1. beta-SiC, Cu_Si defect, charge q = 0, 2S = 3, n_def = 1×10²⁰ cm⁻³: r²SCAN + T-matrix and Boltzmann transport (remark: this method missed its lab check; leaves out scattering by the defect's spin or reorientation) mean phonon-defect scattering rate from the mass change alone (2 THz) 0.12 ns⁻¹, mean phonon-defect scattering rate from the mass change alone (3 THz) 0.72 ns⁻¹, mean phonon-defect scattering rate from the mass change alone (4 THz) 3.1 ns⁻¹, mean phonon-defect scattering rate from the mass change alone (6 THz) 47 ns⁻¹, mean phonon-defect scattering rate from the mass change alone (8 THz) 120 ns⁻¹, mean phonon-defect scattering rate from the mass change alone (12 THz) 46 ns⁻¹